{"formula": "Ga3AlN2As2", "sg": "P3m1", "case": "Si substituting for As (next to 1 Al and 3 Ga), 1 in 8", "xc": "GGA-PBEsol", "substitution energy E_sub [eV]": 0.79}
{"formula": "NbCrN", "sg": "P4/nmm", "xc": "HSE06 hybrid DFT", "remark": "doubtful: it includes the strain energy of another functional's geometry", "ΔEf [eV/atom]": -0.52}